First-principles data

wurtzite GaN (P63mc), Be on Ga's site next to interstitial F, charge -1, Cs symmetry, local vibrational mode: the 6th highest of 7, in a phonon gap by r2SCAN meta-GGA → angle of the mode eigenvector to the crystallographic c axis at the defect's beryllium atom 89 degrees